Computed values

Crystal; Symmetry; Case; Method; Result
Ag1 Co1 Hf4; P4/mmm; -; HSE; "electronic density of states near the Fermi level (within about 0.2 eV) 0.389 states/eV per atom; electron spin polarization in an energy window around E_F -32.27 %; largest atomic spin magnetic moment 1.641 μB"
Co1 Ga3 Zr2; -; (10-10) thin film, ~9 Å thick, indexed on the ordered crystal's axes, outermost Ga replaced by Sn; LDA; electronic density of states near the Fermi level (within about 0.2 eV) 0.955 states/eV per atom
Hf2 Si1; -; (10-10) thin film, ≈12 Å thick, Hf → Ta substitution at the outermost Hf sites; r²SCAN; electronic density of states near the Fermi level (within about 0.2 eV) 0.748 states/eV per atom
TiMoTaC3; C2/m; (010) surface, 9.3 Å film; GGA-PBEsol; electronic density of states near the Fermi level (within about 0.2 eV) 0.516 states/eV per atom